compound  system  theory  remark  result
reaction Rh(acac)(cod)* → Rh(cyclo[CH2CH2CHCHCH2CHCHCH])(acac)* + H* on Rh(111) precovered with 4.5 C2H5 per nm²  1.57 nm² cell, acac: acetylacetonate, cod: 1,5-cyclooctadiene  harmonic transition-state theory on r2SCAN+rVV10//rev-vdW-DF2  the same calculation in rev-vdW-DF2 missed its lab check on clean surfaces' barriers; any barrier to entering the layer is left out; the slab's lower magnetic state isn't used; may be too fast, as any rise to the separated fragments isn't counted  log10(reaction probability per collision from the gas) at 300 °C, site blocking by the layer ignored -2.5
CH3OH* → CH3O* + H* on acac-precovered Ir(211) (1.6 acac/nm²)  1.82 nm² cell, acac: acetylacetonate  harmonic transition-state theory on RPBE//rev-vdW-DF2  the layer has a lower arrangement that the search missed; the barrier may be too high, as the path starts above the reactants' lowest state; the search may have missed a lower arrangement of the layer; any barrier to entering the layer is left out  log10(reaction probability per collision from the gas) at 300 °C, site blocking by the layer ignored -5.6
dissociation of adsorbed HCOOH into adsorbed COOH and H on Cl-precovered Ru(0001) (5.9 Cl atoms per nm²)  supercell area of 1.02 nm²  harmonic transition-state theory on r2SCAN+rVV10//rev-vdW-DF2  the same calculation in rev-vdW-DF2 missed its lab check on clean surfaces' barriers; any barrier to entering the layer is left out  log10(reaction probability per collision from the gas) at 300 °C, site blocking by the layer ignored -2.1
dissociation of adsorbed SiH(CH3)3 into adsorbed Si(CH3)3 and H on O-precovered Mo(110) (10.7 O atoms per nm²)  supercell area of 1.12 nm²  harmonic transition-state theory on RPBE//rev-vdW-DF2  the layer has a lower arrangement that the search missed; the barrier may be too high, as the path starts above the reactants' lowest state; the saddle has no imaginary mode on a rigid slab; any barrier to entering the layer is left out; may be too fast, as any rise to the separated fragments isn't counted  log10(reaction probability per collision from the gas) at 300 °C, site blocking by the layer ignored -15.0
reaction Ni(iPr-amd)2* → Ni(CH3CH(CH3)NC(CH2)NCH(CH3)CH3)(iPr-amd)* + H* on Ni/Si-terminated NiSi(111) precovered with 3.9 CH3 per nm²  1.54 nm² cell, iPr-amd: N,N'-diisopropylacetamidinate  harmonic transition-state theory on r2SCAN+rVV10//rev-vdW-DF2  the same calculation in rev-vdW-DF2 missed its lab check on clean surfaces' barriers; the surface itself rearranges; the layer rearranges into a higher form than its reference, and a lower one may exist; may be too fast, as any rise to the separated fragments isn't counted  log10(reaction probability per collision from the gas) at 300 °C, site blocking by the layer ignored -11.6
the reaction Nb(CH3)3Cl2* → Nb(CH3)3Cl* + Cl* on Si-terminated NbSi2(10-12) precovered with 13.7 Si per nm²  1.53 nm² cell  harmonic transition-state theory on RPBE//rev-vdW-DF2  the layer has a lower arrangement that the search missed; the barrier may be too high, as the path starts above the reactants' lowest state; may be too fast, as any rise to the separated fragments isn't counted  log10 of the reactive sticking coefficient at 300 °C -18.8
reaction Si2Cl6* → 2 SiCl3* on Si-terminated TaSi2(10-12) precovered with 15.7 F per nm²  supercell area of 1.53 nm²  harmonic transition-state theory on r2SCAN+rVV10//rev-vdW-DF2  the same calculation in rev-vdW-DF2 missed its lab check on clean surfaces' barriers; the layer has a lower arrangement that the search missed; the barrier may be far too high, as the path may not begin at the reactant's lowest pose; the surface itself rearranges; counts from the reactant's rearranged layer; the top may be too high, as its layer is in a higher form than the reactant's; the search may have missed a lower arrangement of the layer; may include a further rebuilding of the surface; may be too fast, as any rise to the separated fragments isn't counted; further bonds break past the saddle  log10(reaction probability per collision from the gas) at 300 °C, site blocking by the layer ignored -40.0
the reaction Mo(PF3)6* → Mo(PF3)5* + PF3* on Si-terminated tetragonal MoSi2(112) precovered with 1.8 PF3 per nm²  1.65 nm² cell  harmonic transition-state theory on optB88-vdW//rev-vdW-DF2  the same calculation in rev-vdW-DF2 missed its lab check on clean surfaces' barriers; counts from the reactant's rearranged layer; may be too fast, as any rise to the separated fragments isn't counted  log10(reaction probability per collision from the gas) at 300 °C, site blocking by the layer ignored -6.6